Simulation summary

ordered In0.5Ga0.5P [#1], zinc substituting for gallium (site 2 of 2), substitution level 1/8 by DFT (PBEsol) → substitutional energy 0.88 eV
MoRu3Al2 [#123], (110) face, t_film = 4.2 Å by DFT (PBEsol) → E_surf 2.67 J m-2
Mg4Rh3Ni [R-3m], neutral Mg vacancy (next to 3 Ni and 5 Rh), 32-atom cell, from the pure elements by HSE06 hybrid DFT (remark: doubtful: it includes the strain energy of another functional's geometry) → energy of formation 3.61 eV
Al4N3P [#156], neutral nitrogen-site vacancy (site 1 of 3), vs. pure elements, 32 atoms/cell by PET-OMat-S (machine-learned potential) → energy of formation 5.03 eV
Co4Al3Si [R3] by DFT (PBEsol) → DOS near EF (about ±0.4 eV) 0.857 states/eV per atom, enthalpy of mixing ΔH_mix from the P213 end members CoSi and CoAl -18.09 meV per atom
Zr2FeIn [#123], (110) face, t_film = 6.7 Å by DFT-LDA → DOS near EF (about ±0.2 eV) 1.038 states/eV per atom
Al6N5P [#157], germanium substituting for phosphorus, substitution level 1/6 by r²SCAN+D3(BJ)-ATM → net spin magnetisation per cell 1 μB, maximum spin magnetic moment on a single atom 0.265 μB
BiSb3O2S4 [#8] by MACE-MPA-0 (machine-learned potential) → volume 22.9 Å³ per atom
CaIn2SnTe4 [#10], neutral tellurium self-interstitial, 32 atoms per supercell by DFT-LDA → DOS near EF (about ±0.4 eV) 0.388 states/eV per atom
HfNi3Ge2 [#194] by SevenNet-0 (machine-learned potential) → stiffness matrix element C44 9.82 GPa, polycrystalline Poisson's ratio ν (Hill average) 0.437, longitudinal wave velocity of the polycrystalline aggregate 4.282 km/s, speed of sound (shear waves, polycrystal) 1.432 km/s, Debye temperature from elastic constants 202.9 K
FeNi2 [#63], (001) face, t_film = 7.0 Å by r2SCAN meta-GGA → net spin moment 1.49 μ_B/atom
ScIn2Hf4N7 [C2/m], Ge substituting for In, 1 in 4 by r²SCAN+SOC (remark: doubtful: it includes the strain energy of another functional's geometry) → substitutional energy 0.79 eV
IrCoGa2 [Fm-3m] by DFT (PBEsol) → DOS near EF (about ±0.4 eV) 0.516 states/eV per atom, spin polarization ratio near the Fermi energy 10.42 %, maximum spin magnetic moment on a single atom 0.221 μB
ordered PbS0.2Se0.6Te0.2 [#107] by BLYP → electron effective mass 0.60 mₑ
scandium sesquiselenide [#148], hafnium substituting for scandium (site 3 of 3), substitution level 1/16 by DFT (PBEsol) (remark: doubtful: the k-mesh, or the interpolation on it, may be too coarse) → net spin magnetisation per cell 0.444 μB, maximum spin magnetic moment on a single atom 0.052 μB
LaYNiCu [F-43m] by r2SCAN meta-GGA → DOS near EF (about ±0.2 eV) 0.719 states/eV per atom, Fermi-surface average of vF 4.307 10⁵ m/s
V5Se4 [#87], silver substituting for vanadium (12-fold site), substitution level 1/15 by DFT (PBEsol) → DOS near EF (about ±0.4 eV) 0.773 states/eV per atom
cubic palladium diselenide, magnesium substituting for palladium, substitution level 1/8 by r2SCAN meta-GGA → lattice parameter a 6.272 Å, mean distance between the dopant and its 6 nearest neighbours 2.733 Å, relative change in volume per atom 1.685 %
Ni2AuCu8, (001)-oriented slab, ca. 11 Å thick, in the ordered crystal's own setting, outermost Cu sites occupied by Pt by DFT (PBEsol) → nearest-neighbor distance averaged over all atoms 2.460 Å, thickness between the outermost atoms 10.63 Å, separation between a replacement atom and the closest atom in the rest of the thin film 2.527 Å
CsSnSbBr6 [P312], (11-20) surface, 11.2 Å film by DFT (PBEsol) → E_surf 0.09 J m-2
LaYPt2 [#38] by r2SCAN meta-GGA → volume 23.7 Å³ per atom
ScIrCoGa [#216] by PET-OMat-S (machine-learned potential) → enthalpy of formation -0.61 eV atom⁻¹
HfNbCS [#187], tantalum substituting for niobium, substitution level 1/8 by HSE06 hybrid DFT → DOS near EF (about ±0.4 eV) 0.276 states/eV per atom
GeSi4 [I-4m2], neutral Si vacancy (site 1 of 5), 50-atom cell, Si-rich by TPSS (remark: doubtful: it includes the strain energy of another functional's geometry) → energy of formation 3.14 eV
ordered In0.375Ga0.625Sb [#25], neutral antimony-site vacancy (site 1 of 6), vs. pure elements, 32 atoms/cell by SG4 (remark: doubtful) → energy of formation 2.50 eV
La4SbSe3 [#47], chlorine substituting for selenium (site 2 of 2), substitution level 1/12 by DFT (PBEsol) → substitutional energy 0.70 eV
TiW2 [#139], (100) face, t_film = 11.0 Å by rev-vdW-DF2 → DOS near EF (about ±0.2 eV) 1.021 states/eV per atom
TiPt2Zn2 [#12], (001) face, t_film = 13.3 Å by BEEF-vdW → calculated band gap 0.00 eV
Sc2PtPd [#225], neutral antisite palladium on the scandium sublattice, 32 atoms per supercell by HSE06 hybrid DFT → DOS near EF (about ±0.4 eV) 0.464 states/eV per atom
BaPt2GeBi [P21/m], (010) surface, 4.7 Å film by r2SCAN meta-GGA → nearest-neighbor distance averaged over all atoms 2.632 Å, height difference between the highest and lowest nuclei in the film 3.106 Å, minimum interatomic distance 2.479 Å
ordered Zr0.25Ti0.75SSe [#8] by optB86b-vdW (remark: doubtful: it includes the strain energy of another functional's geometry) → enthalpy of mixing ΔH_mix from the P63mc end members ZrSSe and TiSSe 18.87 meV per atom
Sr2CrN3 [#2], (001) face, t_film = 6.0 Å by PBEsol+DMFT → maximum PM-phase persistent d-shell moment 0.000 μB, max. instantaneous d moment 1.726 μB